With PBEsol on HSE06 geometries, we obtain for a nearest-neighbor O_i–Al_Si pair in diamond cubic silicon (charge 0, spin 1/2, about Cs symmetry, nucleus: Si with 3 Si at 2.31 to 2.34 Å and 1 Al at 2.55 Å, with the most spin) (remark: this charge is never the stable one; probably depends on the cell's size; sensitive to the k-mesh) a Voronoi spin population of the atom of 0.132 electrons.